{"compound": "Mg3Nb6O11", "space_group": "P-3m1", "system": "Ca substituting for Mg (4-fold site), 1 in 6", "method": "r2SCAN+SOC", "remark": "doubtful: it includes the strain energy of another functional's geometry", "substitutional energy [eV]": -0.3}